DFT results

- NbOI2-type monolayer of NbOCl2 at the transition state of uniform polarization reversal, doped by two symmetric gates, carriers at 300 K, atoms held fixed: r²SCAN+rVV10 (remark: not checked against measurements) electronic free energy relative to its polar form with 10×10¹³ holes per cm² 26.15 meV per 8-atom cell, electronic free energy relative to its polar form with 3×10¹³ holes per cm² 22.37 meV per 8-atom cell, electronic free energy relative to its polar form with 1×10¹³ holes per cm² 21.21 meV per 8-atom cell, electronic free energy relative to its polar form with no carriers 20.62 meV per 8-atom cell, electronic free energy relative to its polar form with 1×10¹³ electrons per cm² 17.37 meV per 8-atom cell, electronic free energy relative to its polar form with 3×10¹³ electrons per cm² 10.97 meV per 8-atom cell